Computed values

Formula  System  Functional  Remark  lg of the substrate-to-substrate uptake rate ratio, Cu(111) divided by SiO₂, T = 150 °C  lg of the substrate-to-substrate uptake rate ratio, Cu(111) divided by SiO₂, T = 250 °C  lg of the substrate-to-substrate uptake rate ratio, Cu(111) divided by SiO₂, T = 350 °C
bare copper(111) versus amorphous SiO₂, OH coverage 4.1 nm⁻²  initial uptake of tetraisopropoxohafnium after the inhibitor bis(dimethylamino)dimethylsilane (100 Pa; a layer with a one-molecule gap in each cell wherever it stays), at 10 Pa precursor  transition-state theory on r²SCAN+rVV10 (no better than guessing on published processes)  this method missed its lab check on sticking probabilities; first steps on ideal surfaces, not a film's selectivity; one patch of a glass that a learned potential made; the slab has a lower form; this approach missed its lab check on selectivity; uptake on Cu(111) may be too high; uptake on SiO2 may be too high  0.0  0.1  0.7